## ThO (thorium oxide) (No. 225)
DFT-r2SCAN results
bulk modulus: 173 GPa